Computed values

1. amorphous InGaZnO4 with 6.9 OH per nm², band of the rock of CH3 bonded to N (the 2nd highest in wavenumber of 4 such; one mode per cell) at the reacting site before the step O-H* + O-SiMe2(NMe2)* → (O)2SiMe2* + HNMe2 (earlier: SiMe2(NMe2)2 binds at O-H and loses NMe2 as HNMe2), 1.2 nm² cell: r2SCAN+rVV10 (remark: not checked against measurements; one small patch, and a learned potential made the glass) surface-normal component of the infrared intensity per cell 2.2 km/mol
2. amorphous SiO2 with 4.1 OH per nm², band of the O-H stretch of OH bonded to Hf (the higher in wavenumber of 2 such; one mode per cell) at the reacting site before the step O-H* + O-Hf(OH)3* → (O)2Hf(OH)2* + H2O (earlier: HfCl4 binds at O-H and loses Cl as HCl, then H2O replaces the grafted group's Cl with OH, releasing HCl (three times)), 1.5 nm² cell: r2SCAN+rVV10 (remark: not checked against measurements; one small patch, and a learned potential made the glass) surface-normal component of the infrared intensity per cell 140 km/mol
3. clean 2×1-reconstructed Si(001) surface, band of the Ge-H stretch of GeH2 bonded to Ge (mixed with the antisymmetric Ge-H stretch of GeH2 bonded to two Ge; the higher in wavenumber of 2 such; one mode per cell) at the reacting site after the step Ge2H6(g) → Ge2H5* + H* (at the two atoms of one dimer (bare Si and bare Ge)), A_cell = 2.4 nm²: DFT-PBEsol (remark: not checked against measurements; the product may have lower forms) surface-normal component of the infrared intensity per cell 25 km/mol
4. NH2/NH-terminated β-Si3N4(0001) (6.0 NH2 nm⁻², 6.0 NH nm⁻²), band of the antisymmetric C-H stretch of CH3 bonded to N (mixed with the antisymmetric C-H stretch of CH3 bonded to C; the higher in wavenumber of 2 such; 2 modes per cell) at the reacting site after the step N-H* + Mo(NtBu)2(NMe2)2 → N-Mo(NtBu)2(NMe2)* + HNMe2, A_cell = 1.5 nm²: DFT-PBEsol (remark: not checked against measurements; the product may have lower forms; rough, from few k-points) integrated IR absorption intensity per cell, summed over both in-plane polarisations 25 km/mol